Simulation summary

formula, space group, theory, remark, direct absorption edge (α = 1 μm⁻¹) [eV], calculated onset energy in excess of the band gap E_g [eV], direct absorption edge (α = 10 μm⁻¹) [eV], 589 nm absorption coefficient due to k-conserving transitions [per μm], limiting efficiency of a 0.5-micrometre-thick solar cell based on the direct absorption spectrum [%]
SrZnSn(PO4)2, P-1, r2SCAN shifted to the HSE06 gap, -, 4.53, 0.01, 4.53, 0.00, 0.0
KGaSn2F8, P-1, r2SCAN shifted to the HSE06 gap, -, 5.11, 0.29, 5.65, 0.00, 0.0
C6H14Cl2Na2O9S2, C2/c, r2SCAN+rVV10 shifted to the HSE06 gap, -, 6.93, 0.27, 7.91, 0.00, 0.0
MnHP2O7, P21/c, r2SCAN+U shifted to the HSE06 gap, -, 3.79, 0.03, 4.25, 0.00, 0.3
Li2Mg3NpS6, C2/m, r2SCAN shifted to the HSE06 gap, -, 3.02, 0.12, 3.62, 0.00, 3.9
Lu2Ti4O11, C2/c, r2SCAN shifted to the HSE06 gap, -, 4.88, 0.07, 4.96, 0.00, 0.0
MnSeO3, Pnma, r2SCAN+U shifted to the HSE06 gap, -, 4.89, 0.18, 5.17, 0.00, 0.0
C11H17NO3, P1, r2SCAN+rVV10 shifted to the HSE06 gap, -, 5.77, 0.01, 5.79, 0.00, 0.0
Tl2Ni(H2P2O7)2·2H2O, P-1, r2SCAN+U+rVV10 shifted to the HSE06 gap, -, 6.15, 0.35, 6.61, 0.00, 0.0
Rb2CuTaS4, Fddd, r2SCAN+rVV10 shifted to the HSE06 gap, -, 3.62, 0.21, 3.81, 0.00, 0.8
Fe2(OH)3Cl, P21/c, r2SCAN+U shifted to the HSE06 gap, -, 3.88, 0.53, 6.14, 0.00, 0.1
Cs2RbNpBr6, P21/c, r2SCAN+rVV10 shifted to the HSE06 gap, -, 4.87, 1.06, 5.06, 0.00, 0.0
Ga4HCl6, Pmn21, r2SCAN+rVV10 shifted to the HSE06 gap, -, 4.37, 0.10, 4.56, 0.00, 0.0
KTlTiO3, C2/c, r2SCAN shifted to the HSE06 gap, -, 3.99, 0.21, 4.11, 0.00, 0.0
ZnPt(NH3)4(C2O4)2·4H2O, Immm, r2SCAN shifted to the HSE06 gap+SOC, -, 4.57, 0.18, 6.54, 0.00, 0.0
Zr2ON2, P1, r2SCAN shifted to the HSE06 gap, -, 3.23, 0.49, 3.86, 0.00, 2.9
Ba2BiTaO6, C2/m, r2SCAN shifted to the HSE06 gap, -, 3.68, 0.14, 4.24, 0.00, 0.6
K2DyBiS4, P2/m, r2SCAN+rVV10 shifted to the HSE06 gap, 4f levels left out, 3.14, 0.29, 3.72, 0.00, 3.2
NaCdPS4, I-4, r2SCAN+rVV10 shifted to the HSE06 gap, -, 4.41, 0.40, 4.82, 0.00, 0.0
YNi2SbO6, R3, r2SCAN+U shifted to the HSE06 gap, -, 4.68, 0.46, 4.97, 0.00, 0.0
NaAg2Be2F7, R32, r2SCAN shifted to the HSE06 gap, -, 4.94, 0.68, 6.23, 0.00, 0.0
Li4P4O8N4H4·4H2O, P-1, r2SCAN shifted to the HSE06 gap, -, 8.02, 1.70, 8.56, 0.00, 0.0
BaNb2O3(PO4)2, R-3c, r2SCAN shifted to the HSE06 gap, -, 4.26, 0.08, 4.89, 0.00, 0.0
CsPaOS2, P21/m, r2SCAN+rVV10 shifted to the HSE06 gap, -, 3.61, 0.15, 3.70, 0.00, 0.9
C4H18Cl4MnN8O4, P21/c, r2SCAN+rVV10 shifted to the HSE06 gap, -, 6.40, 1.67, 6.77, 0.00, 0.0
K4BiIn3O8, R-3m, r2SCAN shifted to the HSE06 gap, -, 3.58, 0.95, 3.70, 0.00, 0.7
TaNb2O7F, Cmmm, r2SCAN shifted to the HSE06 gap, -, 3.89, 0.69, 4.17, 0.00, 0.1
Li2PtTeO6, Pnn2, r2SCAN shifted to the HSE06 gap, -, 3.76, 0.27, 4.12, 0.00, 0.7
weberite-type Pr3NbO7, -, r2SCAN shifted to the HSE06 gap, 4f levels left out, 4.65, 0.36, 4.96, 0.00, 0.0
C18H20O4, P-1, r2SCAN+rVV10 shifted to the HSE06 gap, -, 4.90, 0.08, 5.13, 0.00, 0.0
C28H29NO5, P1, r2SCAN+rVV10 shifted to the HSE06 gap, -, 4.35, 0.07, 4.35, 0.00, 0.0
Ca2AcUO6, R3, r2SCAN+U shifted to the HSE06 gap, -, 4.24, 0.25, 5.58, 0.00, 0.0